Computed values

| crystal | symmetry | case | theory | remark | result |
|---|---|---|---|---|---|
| orthorhombic Lu4CO3 | Cmmm | -4.5% biaxial strain parallel to (001) | r²SCAN | - | lattice constant a 6.405 Å; lattice constant b 9.047 Å; lattice constant c 3.462 Å; density 12.58 g/cm³; mean distance to the nearest neighbour 2.259 Å; shortest distance from O to its first shell of neighbours 2.262 Å |
| Sr2BiI | R-3m | - | LDA | - | mean electron effective mass 0.33 m_e |
| In2SiO | I-42d | - | BEEF-vdW | - | formation energy -0.4 eV/atom |
| monoclinic IrPtW2Mo3Ti | Pm | - | PET-OMat-S (machine-learned potential) | without LO-TO splitting | highest zone-center phonon frequency 343 cm-1 |
| trigonal Nb2Ni3S8 | P-3m1 | - | PBEsol+DMFT | not the ground state | largest lasting moment of a d shell in the paramagnet 0.711 μB; largest instantaneous moment of a d shell 1.654 μB; mass enhancement of the quasiparticles 2.193 |
| monoclinic Cd2Pb4TeSSe4 | C2 | +0.8% biaxial strain parallel to (100) | r²SCAN | - | volume 28 Å³/atom |
| rhombohedral Pb2Nb3Ti3 | R32 | - | GGA-PBEsol | - | net magnetic moment 0.0 μB/atom |
| hexagonal Fe5Si | P-62m | - | PBEsol+SOC | - | density of states within about 0.2 eV of the Fermi level 1.147 states/eV per atom; largest spin moment on one atom 0.957 μB; largest orbital moment on one atom, in size 0.028 μB |
| monoclinic BiYRb2S4 | P2/m | - | r²SCAN | - | formation energy -1.5 eV/atom |
| La2Ni4InSi3 | P-4m2 | - | GGA-PBEsol | - | volume 17 Å³/atom |
| scheelite LuNbO4 | I41/a | - | HSE | - | formation energy -3.3 eV/atom |
| orthorhombic TiBrI2 | Ama2 | - | M06-SX | - | net magnetic moment 0.2 μB/atom |
| tetragonal Pd7W | I4/mmm | under 6 GPa | PET-MAD-S 1.6 (machine-learned potential) | - | volume 15 Å³/atom |
| Ba2Al2O5 | P4/mmm | - | HSE | - | calculated smallest direct gap 2.693 eV |
| tetragonal NiCoPt6Fe4 | P4/mmm | under 8 GPa | HSE | - | net magnetic moment 1.5 μB/atom |
| Nb2Ru5Co | Pmmm | - | r²SCAN | - | volume 14 Å³/atom |